According to PBEsol+SOC, orthorhombic NbWO4 (space group Cmmm) has an average DOS within approximately ±0.2 eV of the Fermi level of 0.478 states/eV per atom. At the LDA level, RuPt3GeSi3 (space group R3) (remark: doubtful: it includes the strain energy of another functional's geometry) shows a formation energy of -0.45 eV per atom. According to PBEsol+D3(BJ), tetragonal PbCa2NP (space group P4/mmm) has an average DOS within approximately ±0.2 eV of the Fermi level of 0.224 states/eV per atom. According to r2SCAN, orthorhombic Cd3HgS4 (space group Amm2) (ε_biax = -0.75% in the (010) plane) has an effective mass of electrons of 0.14 m_0. According to PBEsol, In4SnSe8 (space group R3m) (+3% uniaxial strain along [1-100]) has a volume of 27.1 Å^3/atom. According to r2SCAN, hexagonal MoMnIr6 (space group P-6m2) (remark: not the ground state) has an average DOS within approximately ±0.2 eV of the Fermi level of 0.717 states/eV per atom, a spin polarization around the Fermi energy of 45.30 % and a maximum spin magnetic moment on a single atom of 3.530 μ_B. According to PBEsol, cubic Ca2TiSnO6 (space group Fm-3m) (cell parameters taken from Pb2TiSnO6) has a calculated energy band gap of 3.09 eV. According to ωB97X, C24H15F6O8PS8 (space group P-1) (remark: doubtful) has a calculated energy band gap of 3.32 eV. At the vdW-DF-cx level, Pb3ZnS4 (space group Pmn21) (on the lattice of Pb3SnS4) shows a calculated energy band gap of 1.20 eV. At the r2SCAN level, tetragonal SnTiSe4 (space group P-42c) (4.5 GPa) shows a volume of 25.8 Å^3/atom. According to PBEsol, MnNiGa4 (space group P4/mmm) (on the lattice of MnNiSi4) has a net magnetization of 0.30 Bohr magnetons per atom. At the SevenNet-l3i5 (machine-learned potential) level, Ni2AuIn4 (space group R-3m) shows a volume of 20.4 Å^3/atom. According to r2SCAN, tetragonal Al5Sn3 (space group P4/mmm) has an average DOS within approximately ±0.2 eV of the Fermi level of 0.413 states/eV per atom. At the HSE06 level, tetragonal Mn4Co3Pt (space group P4/mmm) shows a calculated energy band gap of 0.00 eV. At the r2SCAN level, In4Al2NAs5 (space group P3m1) (-3% biaxial strain in the (0001) plane, other dimensions held) shows an elastic strain energy of 23.58 meV/atom and an average in-plane stress (tensile positive) of -5.458 GPa. According to LAK, hexagonal ZrScGa4 (space group P6/mmm) has a calculated energy band gap of 0.00 eV. According to HSE12s, ε-Ag3Sn has an average DOS within approximately ±0.2 eV of the Fermi level of 0.210 states/eV per atom. According to PBEsol, rhombohedral KCu3S2 (space group R-3m) has a formation energy of -0.34 eV per atom. According to rVV10, C4H7N3Te2 (space group P21/c) (remark: doubtful: the gap is so narrow that the bands may be inverted) has an effective mass of electrons of 0.21 m_0. According to HSE06+D3(BJ), monoclinic C4H6 (space group C2/m) has a calculated minimum direct energy gap of 6.314 eV. According to HSEsol, tetragonal NiPdAuZn3 (space group I4/mmm) (ε_biax = -0.75% in the (110) plane) has an average DOS within approximately ±0.4 eV of the Fermi level of 0.245 states/eV per atom. According to r2SCAN, Mg2PbF6 (space group P-31m) has a second-order elastic constant C33 of 90.63 GPa, a second-order elastic constant C44 of 40.93 GPa, a Poisson's ratio from the Hill-averaged bulk and shear moduli of 0.321, a polycrystalline longitudinal sound velocity of 4.907 km s⁻¹, a transverse elastic wave velocity in the polycrystal of 2.522 km s⁻¹ and a Debye temperature (elastic) of 350.3 K. At the RPA@r²SCAN level, monoclinic CsSiH (space group P2_1/m) (remark: doubtful: it includes the strain energy of another functional's geometry) shows a formation energy of -0.14 eV per atom. At the PET-OMat-S (machine-learned potential) level, hexagonal Ru6HfGe4 (space group P-6m2) (remark: without LO-TO splitting) shows a top zone-centre optical mode of 306 cm⁻¹. At the SOGGA11 level, Cd6S2SeTe3 (space group P3m1) (-0.8% biaxial strain in the (10-10) plane) shows a calculated minimum direct energy gap of 1.085 eV. At the rev-vdW-DF2+SOC level, Fe6N (space group P-31m) shows a net magnetization of 1.64 Bohr magnetons per atom. According to MACE-MPA-0 (machine-learned potential), epsilon-Au3In has a formation energy of -0.13 eV per atom. According to LDA+U, a 2D sheet of WTeO6 has an average DOS within approximately ±0.2 eV of the Fermi level of 0.584 states/eV per atom. At the SCAN+rVV10 level, C40 CrSi2 (space group P6_222) shows a calculated minimum direct energy gap of 0.837 eV. Measurements on CrSi2 (P6222) find a smallest direct gap of 0.67 eV (optical absorption). At the rVV10 level, monoclinic C20H8N2S4 (space group P2_1) (1.5 GPa) (remark: doubtful) shows a directionally averaged hole effective mass (harmonic mean) of 6.604 m_0. According to M08-SO, rhombohedral HgCdSTe (space group R3m) has a calculated minimum direct energy gap of 1.565 eV. According to HSE06+D3(BJ), OsAs6O12 (space group R-3) has a net magnetization of 0.11 Bohr magnetons per atom.